DFT results

formula; symmetry; case; functional; maximum PM-phase persistent d-shell moment [μB]; max. d-shell μ_inst [μB]
rhombohedral CrGaB2O6; R-3; -; PBEsol+DMFT; 2.971; 3.099
tetragonal LaMn2BSi2; P4/mmm; tin substitutional on silicon, 1 out of 8; PBEsol+DMFT; 0.761; 2.022